DFT (LDA) run on B2NP in R3m, #160, neutral vacancy on the P sublattice, 52-atom cell, chemical potentials of the pure elements (remark: doubtful: it includes the strain energy of another functional's geometry) finished: formation enthalpy = 3.12 eV
SCAN run on CSi3 in P3m1, #156, As substitutional on Si (site 6 of 6), substitution level 1/24 finished: mean density of states in a window of roughly ±0.4 eV centred on E_F = 0.164 states/eV per atom
DFT-PBE run on Hf3Zr2S5Te5 in P3m1, #156, Sc substitutional on Zr (site 1 of 2), Sc doping level: 25% finished: mean density of states in a window of roughly ±0.4 eV centred on E_F = 0.231 states/eV per atom
DFT-r2SCAN run on InGa2Al2AsSb4 in C2, #5 (remark: doubtful) finished: average electron effective mass = 0.16 mₑ